Calculations on tetragonal Sr2Ag4GeSb3 (P-4m2, tetragonal) with r²SCAN+rVV10 yield an average Bader volume of Sr of 20.4 Å^3, an average Bader volume of Ag of 22.4 Å^3, an average Bader volume of Ge of 23.8 Å^3 and an average Bader volume of Sb of 30.6 Å^3.

Calculations on monoclinic LaScFe2Ge2C (Cm, monoclinic) with r²SCAN yield a C46 of 8.5 GPa.

With r²SCAN+U, we obtain for CaPu(PO4)2 (C2/m) a site-resolved magnetic moment (Pu) of 3.57 μB.

Calculations on orthorhombic RbEr2Cu3S5 (Cmcm, orthorhombic) with r²SCAN yield an E(VB) − E(VB−1) of 0.00 eV.

With r²SCAN, we obtain for rhombohedral TiSnSe2 (R-3m, rhombohedral) a ρλ along the worst axis of 63.6 ×10⁻¹⁶ Ω m².

Calculations on monoclinic Rb2NaYCl6 (P21/c, monoclinic) with r²SCAN+rVV10 yield a formation enthalpy of -2.49 eV per atom.

Calculations on monoclinic MgNi(TeO3)2 (C2/c, monoclinic) with r²SCAN+U yield a DOS effective mass m_d* of the conduction band of 3.8 m_e, an effective DOS N_c (T = 300 K) of 1.9e+20 cm⁻³, a ΔE to next CB (same spin) of 0.01 eV, an effective mass of a hole (m*_h) of 2.7 m_e, a hole density-of-states effective mass of 2.9 m_e and a N_v at 300 K of 1.3e+20 cm⁻³.

Calculations on tetragonal MgPd14Sn (P4/mmm, tetragonal) with r²SCAN yield a Mg-site V_zz of -0.27 ×10²¹ V/m², a Mg quadrupolar asymmetry parameter η_Q of 0.00, a size of the Mg NMR quadrupolar coupling C_Q of 1.31 MHz, a highest Mg NQR frequency of 0.394 MHz, a Sn-site V_zz of -1.77 ×10²¹ V/m² and a Sn quadrupolar asymmetry parameter η_Q of 0.00.

Calculations on YbAtF (P4/nmm) with r²SCAN+rVV10 (remark: One compound that might be among its lowest competing phases, Yb6At13 (structure by analogy, space group P-1, with 38 atoms in its primitive cell), went uncalculated, so the energy above the hull may be too low) yield an E_above_hull of 0.0 meV/atom.

Calculations on tetragonal NbV2Rh3 (P4/mmm, tetragonal) with r²SCAN yield an absorption cross section per unit volume of a small sphere in water from 400 to 700 nm of 8.5 μm²/μm³ and an absorption cross section per unit volume of a small sphere in water from 700 to 1350 nm of 3.5 μm²/μm³.

With r²SCAN+rVV10, we obtain for orthorhombic Fr3TcO4 (Pmn21, orthorhombic) a hole mass along the a-axis of 23 m_e and a hole effective mass along the c axis of 33 m_e.

With r²SCAN, we obtain for cubic TiCoNiSn (F-43m, cubic) an ε_2 at 3 eV excluding the intraband (Drude) term of 21 and an ε_2 at 5 eV excluding the intraband (Drude) term of 8.8.

Calculations on monoclinic K2LiNpS4 (P2/m, monoclinic) with r²SCAN yield a K 3p electron count per atom (filled states) of 6.0, a K 3p-band center vs. VBM (occupied states) of -13.40 eV, a Np 6d electron count per atom (filled states) of 2.5, a Np 5f electron count per atom (filled states) of 3.9, a Np 5f-band center vs. VBM (occupied states) of -1.12 eV and a S 3p electron count per atom (filled states) of 4.7.

Calculations on Y5Ge3 (P63/mcm) with r²SCAN yield a CIE 1976 lightness of 73, an a* coordinate in CIELAB color space of 3, a CIELAB yellow-blue coordinate b* of -2 and a CIELAB chroma C* of 3.

Calculations on monoclinic LiBaVF6 (C2, monoclinic) with r²SCAN+U shifted to the HSE06 gap yield a lowest photon energy with direct absorption coefficient α_dir ≥ 1 μm⁻¹ of 3.78 eV, a theoretical absorption onset energy minus bandgap of 0.04 eV, a lowest photon energy with direct absorption coefficient α_dir ≥ 10 μm⁻¹ of 7.65 eV, a 589 nm absorption coefficient due to k-conserving transitions of 0.00 per μm and an ideal solar conversion efficiency of a 0.5 micron thick PV cell without phonon-assisted absorption of 0.1 %.

With r²SCAN+rVV10, we obtain for Hf2Se3S (P-3m1) an E(VB) − E(VB−1) of 0.00 eV.

Calculations on cubic Ba2IrPdZn6 (Fm-3m, cubic) with r²SCAN yield an ε_2 at 3 eV excluding the intraband (Drude) term of 16 and an ε_2 at 5 eV excluding the intraband (Drude) term of 6.7.

Calculations on monoclinic C12H2AgCl2N4 (P2/c, monoclinic) with r²SCAN+rVV10 yield a C46 of -0.3 GPa.

With r²SCAN, we obtain for pyrochlore Tm2Ru2O7 an energy separation to the next valence band of the same spin of 0.02 eV.

Calculations on monoclinic K2CeInCl8 (P2/m, monoclinic) with r²SCAN+U yield an In–Cl nearest-neighbor distance of 2.43 angstrom, a Ce–Cl nearest-neighbor distance of 2.70 angstrom and a K–Cl nearest-neighbor distance of 3.02 angstrom.

With r²SCAN+U, we obtain for Rb2AgCeBr6 (P21/c) an E_above_hull of 23 meV/atom and a volumetric mass density of 4.21 g/cm³.

With r²SCAN, we obtain for monoclinic Ca8Mg2Ir (C2/m, monoclinic) a C46 of 4.7 GPa.

Calculations on CaHgF6 (R-3) with r²SCAN yield an E_above_hull of 101 meV/atom, a cohesive energy (E_coh) of 3.14 eV per atom, a volumetric mass density of 4.77 g/cm³ and a formation enthalpy with spin-orbit coupling of -2.173 eV per atom.

Calculations on tetragonal Na3I2Br (I4/mmm, tetragonal) with r²SCAN+rVV10 yield a theoretical band gap of 4.45 eV.